{"compound": "zincblende silicon carbide", "system": "Ni at the C position (Ni_{C}), +2 charge state, Ni relaxes to an interstitial-like position next to the vacated site", "method": "PBEsol (partly with r2SCAN force constants) + T-matrix", "remark": "not checked against measurements; the defect's scattering is probably a little low; a charged defect's resonance can depend on the cell's size; from a small supercell, whose images affect the defect strongly", "lowest resonant phonon-scattering frequency (sharp or broad, from the scattering phase shifts) [THz]": 3.5}
{"compound": "indium gallium zinc oxide (ZnInGaO₄)", "space_group": "R3m, No. 160", "system": "vanadium at the In position, ordered model, q = +2", "method": "HSE06 (partly with r2SCAN force constants) + T-matrix", "remark": "not checked against measurements; the defect's scattering is probably a little low; a charged defect's resonance can depend on the cell's size; the change in the bonds probably reaches beyond the atoms calculated; the real, disordered material conducts heat much less well", "lowest resonant phonon-scattering frequency (sharp or broad, from the scattering phase shifts) [THz]": 2.5}
{"compound": "corundum-type gallia", "system": "Si at an interstitial site (Siᵢ), defect charge of +4", "method": "r2SCAN + T-matrix", "remark": "not checked against measurements; the defect's scattering is probably a little low; a charged defect's resonance can depend on the cell's size", "lowest resonant phonon-scattering frequency (sharp or broad, from the scattering phase shifts) [THz]": 3.2}